Simulation summary

HSE06 on r2SCAN geometries gives the perfect screw dislocation in GaP in F-43m (Burgers vector 1/2⟨110⟩, line along ⟨110⟩, core structure: glide set, reconstructed with a double period, dipole array with cores 19 Å apart) (remark: the same calculation in r2SCAN missed its lab check; the lowest core is split in two, so its energy depends on the cell) a core energy relative to the lowest-energy core structure in r2SCAN of 0.043 eV/Å.